{"formula": "Zn2SnO4", "sg": "P4122", "case": "interstitial Ag", "xc": "r2SCAN with HSE06 band edges", "remark": "a lower state may be missing; less sure for a partly filled d or f shell; an unsure finite-size correction; the host's gap may be too narrow; the guest may have taken a host atom's site", "transition level above valence band (+3/+2) [eV]": 0.79, "transition level below conduction band (+3/+2) [eV]": 2.49}